Computed values

Calculations on the lead hafnium selenide PbHfSe<sub>3</sub> (#62) with r²SCAN+rVV10 yield a formation energy of -1.18 eV per atom.
With r²SCAN, we obtain for the copper tungsten oxide CuW<sub>2</sub>O<sub>6</sub> (#99) a volume of 13.8 Å³ per atom.
With derived from the RPA on the spins' coupling (on r²SCAN+U's orbitals), we obtain for the barium nickel oxide Ba<sub>2</sub>Ni<sub>2</sub>O<sub>5</sub> (#155) a lead of the best antiparallel order over parallel spins by the RPA of 93 meV per magnetic atom.
Calculations on the (130) surface of barium zinc antimonide Ba<sub>2</sub>ZnSb<sub>2</sub> (#72) with r²SCAN yield a surface energy of 0.45 J/m².